Calculated properties

Compound & Space group & Case & Functional & Result & measured \\
\hline
Ti5Fe2C5Sb & P4/mmm, tetragonal & double counting: fixed, bands: r2scan, kelvin: 600 & r2SCAN+DMFT at 600 K with a fixed double counting, paramagnetic & DMFT spectral gap in the paramagnetic state 0.0 eV; effective mass enhancement from dynamical mean-field theory 1.47; DMFT Sommerfeld coefficient per mole of formula units 15.0 mJ/(mol K²); DMFT long-time local moment along one axis in the paramagnetic state, maximum over sites 0.47 μB; maximum DMFT instantaneous local moment √⟨m_z²⟩ 1.75 μB & - \\
Nb2V5MnSiB4 & P4/mcc, tetragonal & - & r2SCAN & magnetic moment per atom 0.00 μ_B/atom & - \\
copper(I) hexafluoroarsenate & R-3, rhombohedral & - & r2SCAN & incompressibility 18 GPa & - \\
Mn2InCrS6 & C2/m & - & r2SCAN+rVV10 & volume per atom 19.3 Å^3/atom & - \\
Fe3V2O8 & Cmc2_1, orthorhombic & - & r2SCAN+U & lowest energy among non-FM spin configurations, referenced to FM -82 meV per magnetic atom & - \\
Na3HgBiO & Cmcm, orthorhombic & - & r2SCAN & E_f -0.75 eV atom⁻¹ & - \\
Ti24CrAl7 & P-6m2, hexagonal & double counting: fixed, bands: r2scan, kelvin: 600 & r2SCAN+DMFT at 600 K with a fixed double counting, paramagnetic & DMFT spectral gap in the paramagnetic state 0.0 eV; effective mass enhancement from dynamical mean-field theory 1.29; DMFT Sommerfeld coefficient per mole of formula units 55.4 mJ/(mol K²); DMFT long-time local moment along one axis in the paramagnetic state, maximum over sites 1.26 μB; maximum DMFT instantaneous local moment √⟨m_z²⟩ 2.53 μB & - \\
LiMg8Zn4Ta7N20 & P1, triclinic & - & r2SCAN & incompressibility 121 GPa & - \\
Pt4Ge & P4/mbm, tetragonal & - & PBEsol & density ρ 18.88 g/cm3; N(EF) 0.78 per eV per atom & - \\
Nb2Cu2Si2Sb & Pmmn, orthorhombic & no spin & r2SCAN+rVV10 & density ρ 7.42 g/cm3; energy of cohesion 5.17 eV atom⁻¹; N(EF) 0.297 per eV per atom & - \\
Ba4CoS5 & Pnma, orthorhombic & - & r2SCAN & E_f -2.00 eV atom⁻¹ & - \\
dicalcium silicate & Fd-3m, cubic & - & r2SCAN & density ρ 3.38 g/cm3; energy relative to competing phases 231 meV/atom; energy of cohesion 5.98 eV atom⁻¹ & Ca2SiO4 (β (larnite), P21/c): density = 3.31 g/cm³ (X-ray density) \\
MoCr2Mn2 & I4/mmm, tetragonal & no spin & r2SCAN+rVV10 & volume per atom 11.8 Å^3/atom & - \\
NaTmGe & Pnma, orthorhombic & - & r2SCAN & density ρ 5.74 g/cm3; energy relative to competing phases 113 meV/atom & - \\
chlorine pentafluoride & Cmc2_1, orthorhombic & (100) facet & r2SCAN & E_surf 0.03 J m⁻² & - \\
GdFe3Si2 & P6_3/mmc, hexagonal & - & r2SCAN & maximum magnetic moment on an individual atom 7.16 μB; saturation magnetic polarisation Js 0.16 T; unsigned degree of spin polarisation at EF 8 %; lowest energy among non-FM spin configurations, referenced to FM -39.2 meV per magnetic atom & - \\